amorphous InGaZnO4, Ga atom (bonded to 4 O; 3.50 Å from the defect) at interstitial H (charge -1; as H on metal; nearest metals Ga at 1.6 Å, In at 2.1 Å, In at 2.7 Å, Zn at 3.3 Å and In at 3.4 Å) | HSE06 on r2SCAN geometries (remark: such values missed their lab check; a learned potential made the glass; usually not the lowest form at this charge) | ⁷¹Ga quadrupole coupling constant (C_Q) 30.6 MHz